DFT results

When Gd1 O28 Sn2 Ta1 V8 (P-1, No. 2) is calculated with r²SCAN (remark: the magnetic order is undecided), the maximum local magnetic moment is 6.85 μ_B, the net magnetization is 0.12 T and the energetic preference for ferromagnetism over the lowest-lying alternative ordering is 0.0 meV per magnetic atom. When B1 O3 Pu1 (R-3c, No. 167) is calculated with r²SCAN, the computed energy band gap is 0.72 eV. We ran r²SCAN on VMo7PdAu3 (P42mc) and found that its compression modulus is 231 GPa. We ran r2SCAN+rVV10 on H1 In2 Nb3 S6 (P-3c1, No. 165) and found that its ΔH_f is -1.01 eV/atom. When B on C's site in Al2CS (Pna21) is calculated with r2SCAN+rVV10, against HSE06's band edges, the donor CTL below the CB minimum is 2.91 eV, the E_A − E_V of the dopant is 1.65 eV and the deepest defect level measured from the nearest band edge is 1.65 eV. When MgSi16O32 (P2/m) is calculated with r²SCAN, the net magnetic moment μ is 0.00 Bohr magnetons per atom. When Ge8 Sn1 (P-3, No. 147) is calculated with r2SCAN+rVV10, the compression modulus is 69 GPa. We ran r²SCAN on the (112) surface of Mo2NiPt (Pmma) (no spin) and found that its surface formation energy is 2.66 J/m². We ran r²SCAN on the (331) surface of PtAlSi (F-43m) and found that its surface formation energy is 1.49 J/m². We ran r2SCAN+D4 on Lu2Cu2O2(OH)SeS (R-3m) and found that its ΔH_f is -2.07 eV/atom. When Li8 Te12 Th3 Zr1 (001) (P2, No. 3) is calculated with r²SCAN (remark: may be polar), the surface formation energy is 0.65 J/m². When SrFe2O4 (I422) is calculated with r2SCAN+U, the ΔH_f is -1.95 eV/atom. We ran r²SCAN on Cs1 Nd1 Se1 Te1 (R3m, No. 160) and found that its mean atomic volume is 38.3 Å³ per atom. When In2 Sc1 Se6 Tl3 (P-3m1, No. 164) is calculated with r2SCAN+rVV10, the compression modulus is 50 GPa. When Ge3 Ni6 Sb1 (C2, No. 5) is calculated with r²SCAN, the mean atomic volume is 13.1 Å³ per atom. When Ag2 Au9 Cu22 Pd3 (001) (C2/m, No. 12) is calculated with r²SCAN, the electron work function is 4.73 eV. We ran r²SCAN on Ir1 Re1 Ru2 (Cmcm, No. 63) and found that its rms group velocity of electrons at the Fermi energy is 5.66 10⁵ m/s, its a-axis plasma frequency is 5.91 eV, its Drude plasma frequency for E ∥ b is 5.87 eV and its plasma frequency along the c axis is 4.80 eV. When Zr16Al4C13S7 (P3m1) is calculated with r²SCAN, the mean atomic volume is 14.8 Å³ per atom. When Mg10 Ni3 O16 (111) (Pmmn, No. 59) (no spin) is calculated with r²SCAN (remark: may be polar), the surface formation energy is 1.55 J/m². We ran HSE06 on Sm6WO12 (R-3) (remark: 4f levels left out) and found that its computed direct band gap is 4.61 eV. In experiments on Mn1 Ni3 (ordered fcc, Pm-3m), the band gap is 0 eV (metallic, no gap). We ran r²SCAN on Mn1 Ni3 (P63/mmc, No. 194) and found that its computed energy band gap is 0.00 eV. We ran r²SCAN on Al1 Mo1 Ta1 W1 (021) (Pmmm, No. 47) and found that its surface formation energy is 3.02 J/m². When F6 Sb2 Th3 (P-62m, No. 189) is calculated with DD-RSH-CAM with spin-orbit coupling, the computed excess of the smallest direct bandgap over the fundamental bandgap at the DD-RSH-CAM level is 0.00 eV. When N2 Sb3 Sc3 (P-3m1, No. 164) is calculated with r²SCAN, the computed energy band gap is 0.00 eV.